{"formula": "single rhodium atom on the (111) face of copper", "xc": "r2SCAN+rVV10", "remark": "functionals disagree on its spin", "nearest Cu neighbor distance at the minimum-energy binding site [Å]": 2.40, "height above the topmost atom of the clean surface at the most stable adsorption site [Å]": 1.84, "Bader partial charge at the energetically preferred site [e]": -0.13, "adatom spin moment magnitude (Hirshfeld) at the preferred adsorption site [μ_B]": 1.10, "energy cost of moving from the fcc to the hcp hollow [eV]": 0.028}